Simulation summary

compound  symmetry  method  result
C2H2N8O3Pb  C2/c  r²SCAN+rVV10  H a-axis RMS displacement at 298 K 0.211 Å; H rms displacement from equilibrium along b, ⟨u_b²⟩^(1/2), at 298 K 0.172 Å; root-mean-square displacement of hydrogen along the c axis at 298 K 0.178 Å
NdSbO4  P21/c  r²SCAN  O a-axis RMS displacement at 298 K 0.088 Å; O rms displacement from equilibrium along b, ⟨u_b²⟩^(1/2), at 298 K 0.082 Å; root-mean-square displacement of oxygen along the c axis at 298 K 0.078 Å
HfTeSe  C2/m  r²SCAN+rVV10  Se a-axis RMS displacement at 298 K 0.103 Å; Se rms displacement from equilibrium along b, ⟨u_b²⟩^(1/2), at 298 K 0.085 Å; root-mean-square displacement of selenium along the c axis at 298 K 0.093 Å
Mg(HSeO3)2  P21/c  r²SCAN  Se a-axis RMS displacement at 298 K 0.099 Å; Se rms displacement from equilibrium along b, ⟨u_b²⟩^(1/2), at 298 K 0.109 Å; root-mean-square displacement of selenium along the c axis at 298 K 0.100 Å; O a-axis RMS displacement at 298 K 0.119 Å; O rms displacement from equilibrium along b, ⟨u_b²⟩^(1/2), at 298 K 0.129 Å; root-mean-square displacement of oxygen along the c axis at 298 K 0.124 Å